A Zn atom (bonded to 4 O; 3.24 Å from the defect) at interstitial H (charge +1; as a hydroxyl; nearest metals Zn at 2.3 Å, Zn at 2.4 Å, Zn at 2.5 Å, Zn at 2.7 Å and Zn at 3.0 Å) in Ga-Zn-O in the amorphous phase (Ga:Zn at. ratio 1:5) was studied in LAK on r²SCAN geometries (remark: such values missed their lab check; a learned potential made the glass), where its ⁶⁷Zn quadrupolar coupling constant C_Q equals 18.5 MHz.
Within HSE06 at r²SCAN's lattice, the O_i–H_i pair in zincblende Si0.5Ge0.5 (space group F-43m, no. 216) (an ordered alloy, charge -1, Cs symmetry, local vibrational mode: the 2nd highest of 8, shared by the defect's O and H) is found to have a harmonic mode frequency ω (64-site supercell, Brillouin zone sampled at one point) of 956 cm⁻¹.
The C_Si–B_Si pair in β-Si3N4 (space group P6_3/m, no. 176) (charge +1, Cs symmetry, local vibrational mode: the 4th highest of 4 found about its light atoms, mostly of atoms other than the defect's C and B, in a phonon gap) was studied in DFT-r2SCAN (remark: its lab check passed, but had no case like this; further local modes may be missing), where its isotopic shift Δν in the harmonic approximation (¹⁰B relative to ¹¹B at the B atom of the defect) equals 4.1 cm⁻¹ and its isotopic shift in harmonic frequency on replacing ¹⁴N with ¹⁵N at a site 1.59 Å from the defect's B equals -12.8 cm⁻¹.
polar orthorhombic HfO2 (space group 29) with cation-site Gd at 6.25% and compensating O vacancies on 1.56% of the O sublattice ((001)-oriented film, ε = +1% (biaxial), one Hf30Gd2O63 special quasirandom structure, monodomain, x1 along the long cell axis, x3 along P referenced to fluorite) was studied in DFT (LDA) (remark: not checked against measurements), where its substrate-clamped piezoelectric constant d33,f in the out-of-plane direction equals -4.67 pm/V.
Within DFT (LDA), anatase-phase TiO2 in which 1 Ga and 1 Sb replace Ti atoms in a cell of 8 formula units (most stable configuration found, cell and ions fully relaxed, P-42m symmetry, ideal anatase axes (a ≤ b), single-domain response at fixed strain, T = 0 K) (remark: the same calculation in r2SCAN+rVV10 missed its lab check) is found to have a dielectric constant along b between fields of ±1 MV/cm of 36.8, a ΔP_b from 0 to 1 MV/cm (E ∥ b) of 3.17 μC/cm2 and a volumetric capacitive energy density at 1 MV cm⁻¹ along b of 1.58 J/cm³.
Within transition-state theory on ωB97M-V//r²SCAN+rVV10, the etch step (*O)3Si(OH) + HF(g) → (*O)2SiF(OH) + *OH (HF breaking the Si-O back bond, with a neighbouring group of the surface as the proton's relay) on amorphous SiO2 with 4.1 OH per nm² (at a site where one Si atom starts bonded to O at 1.59, O at 1.61, O at 1.64, O at 1.65 Å, 1.45 nm² cell) (remark: r2SCAN+rVV10 missed its lab check on barriers; one patch of a glass that a learned potential made; one site of one small amorphous model; the surface is metastable, as it has a lower form) is found to have a log10 of the rate per empty site in s⁻¹ for gas-phase reactant at 1 Torr crossing the barrier at 250 °C of -1.4, a log10 of the rate per empty site in s⁻¹ for gas-phase reactant at 1 Torr crossing the barrier at 600 °C of 0.0, a lg(k/s⁻¹) at 25 °C, reactant already adsorbed of -5.3, a lg(k/s⁻¹) at 250 °C, reactant already adsorbed of 2.0 and a lg(k/s⁻¹) at 600 °C, reactant already adsorbed of 5.8.
Within rev-vdW-DF2, the reaction HCHO* → CH2* + O* on Si-terminated Mo3Si(110) is found to have a TS C···O distance (bond cleavage) of 2.13 Å, an abs(ν_imag) at the TS, rigid slab of 379 cm⁻¹, a net Bader charge of the adsorbate at the transition state of -1.47 e and a zero-point energy correction to the forward activation energy of -0.08 eV.
Within HSE06-D3//r²SCAN+rVV10, atomic N on the mono-F Si(100) 2×1 dimer surface (0.85/nm² coverage) (remark: not checked against measurements; the gap nearly closes, so it's sensitive to the cell and method; a bond of the surface opens) is found to have an adsorption energy, negative when adsorption is favourable of -5.13 eV and an adsorption energy E_ads, with ½ E(N2) as the adsorbate reference of -0.22 eV.
Within DFT-HSE06, near-interfacial oxygen vacancy in the SiO2/Si(110) system (2-coordinated site (all Si) in amorphous SiO2, 0.2 Å away from interface 1) (remark: one site in one model) is found to have an integrated spin density in charge state +1 of 1 μB, a shortest Si-Si distance across the vacancy in charge state +1 of 4.47 Å and a maximum Hirshfeld spin moment on a single atom (Si), charge state +1 of 0.57 μB.
Within ωB97M-V/C-PCM//B3LYP-D4, Ge-O bond breaking by HF2⁻(aq) in GeO2 modeled as a GeCl3-OGeH3 cluster (3 additional explicit water molecules, 1 M etchant, associative mechanism) (remark: this method missed its lab check) is found to have a Gibbs free energy change at 25 °C on going from the separated reactants to transition state 4 (breaking of the Ge-O bond) of 11.7 kJ/mol and a G(product complex) − G(separated reactants) at 25 °C of -36.3 kJ/mol.
Within ωB97X-D3(BJ), gaseous AlH(NMe3)⁺ (doublet, cation of: hydrido(trimethylamine)aluminium) is found to have a q_Hirshfeld(Al) of 0.57 e, a Hirshfeld charge on the terminal H atom bonded to the central Al of -0.11 e, a Hirshfeld charge on the trimethylamine ligand of 0.54 e, an Al Hirshfeld spin population of 0.78, a Hirshfeld spin population on the terminal H atom bonded to the central Al of 0.12 and a Hirshfeld spin population on the trimethylamine ligand of 0.1.
Within HSE06 ΔSCF on r²SCAN+rVV10 geometries, a surface O atom (bonded to 3 Al, and to Hf of the adsorbate; 0.1 Å below the adsorbate-free surface's top heavy atom; one of 3 alike) beside the adsorbed product of the step Hf(NEtMe)4 → Hf(NEtMe)3* + NEtMe* on bare α-Al2O3(0001) (coverage 0.73 per nm²) (remark: its lab check passed, but had no case like this; the product may have lower forms) is found to have an O 1s core-electron binding energy (CEBE) from the adsorbate-free substrate's vacuum level on a scale anchored to one measured line of 535.68 eV and a ΔE_B(O 1s) relative to the substrate line of 0.44 eV.
Within LAK on r²SCAN geometries, an In atom (bonded to 6 O at 2.12 to 2.22 Å) in amorphous indium gallium zinc oxide with an atomic ratio of In:Ga:Zn = 2:3:1 (melt-quench model no. 2, without defects) (remark: such values missed their lab check, which had only other elements; a learned potential made the glass) is found to have an indium-115 quadrupolar coupling C_Q of 119 MHz.
the O2 interstitial in amorphous Ga-Zn oxide with a cation ratio of Ga:Zn = 1:2 (void-adjacent site where it sits as triplet O2 in charge state 0, neither O bonded to a metal, E_F at the CBM, relative to O2 gas) was studied in HSE06 (relaxed in HSE06) (remark: a learned potential made the glass; not checked against measurements, and a related check on crystals missed; without dispersion; one site in one model; includes a lasting rearrangement of the glass), where its charged-state formation energy (q = -2) equals -1.20 eV.
Within PBEsol ΔSCF on r²SCAN+rVV10 geometries, an F atom (bonded to Al of the surface) of reacted HF (split into F (on Al) and H (on N)) on clean AlN(10-10) slab (adsorption density 1.08 nm⁻²) (remark: its lab check passed, but had no case like this; other products may be lower) is found to have a F 1s core-electron binding energy (CEBE) from the adsorbate-free substrate's vacuum level on a scale anchored to one measured line of 689.29 eV.
a single gas-phase pair of neutral P and Hf atoms (lowest potential curve found, separated-atom asymptote set to zero) was studied in scalar-relativistic r²SCAN (remark: not checked against measurements), where its interatomic potential at 0.6 Å equals 826.3 eV, its interatomic potential at 0.7 Å equals 485.4 eV and its interatomic potential at 0.8 Å equals 300.9 eV.